{"compound": "AlP:C (F-43m, N_C = 7.6×10²⁰ cm⁻³, 3.12% of P sites)", "system": "periodic neutral impurities, r2SCAN lattice of the undoped host, spin-orbit coupling neglected", "method": "r2SCAN", "remark": "the same calculation in HSE06 missed its lab check", "optical m* for p-type carriers [mₑ]": 0.655, "unscreened free-carrier plasma energy [eV]": 1.26}